Calculated properties

1. monoclinic C10H19Br2N3 [P21, no. 4]: r2SCAN+rVV10 hole mass (along b) 11 m_e, hole mass (at 2° from c) 26 m_e
2. CsHo2Ag3Te5 [Cmcm]: r2SCAN+rVV10 hole mass (along a) 0.18 m_e, hole mass (along c) 0.61 m_e, hole mass (along b) 1.4 m_e
3. monoclinic C13H7F4N [Pc, no. 7]: r2SCAN+rVV10 hole mass (along a) 1.1 m_e, hole mass (along b) 3.1 m_e, hole mass (normal to the ab plane) 35 m_e
4. orthorhombic rubidium sodium cerium sulfide (RbNaCe2S4) [Imma, no. 74]: r2SCAN+rVV10 hole mass (along a) 30 m_e
5. monoclinic Nd(OH)Se [P21/m, no. 11]: r²SCAN hole mass (along b) 0.48 m_e, hole mass (along a) 1.1 m_e, hole mass (normal to the ab plane) 10 m_e
6. triclinic potassium protactinium oxide (K4PaO5) [P-1, no. 2]: r²SCAN hole mass (at 20° from [011]) 17 m_e, hole mass (at 12° from the normal to the bc plane) 24 m_e, hole mass (at 9° from [01−1]) 26 m_e
7. monoclinic cesium neodymium dysprosium telluride (Cs3NdDy2Te6) [C2/m, no. 12]: r2SCAN+rVV10 hole mass (along a) 0.38 m_e, hole mass (along b) 0.38 m_e, hole mass (normal to the ab plane) 2.6 m_e
8. stannite-type Cu2FeGeSe4: r²SCAN hole mass (in the ab plane) 1.3 m_e, hole mass (along c) 1.1 m_e